Simulation summary

DFT-PBEsol gives TlPt₄Pd₂Mg₅ (P4/mmm, No. 123) a crystallographic density D_x of 11.52 g/cm3, an energy relative to the most stable decomposition products of 32 meV per atom and a total density of states (TDOS) at E_F of 0.27 per eV per atom.

RPBE against the same mixture relaxed again gives LaBiO (P4/nmm) (compare: mixture) an E_RPBE(compound) − E_RPBE(competing-phase mixture) of 30 meV per atom.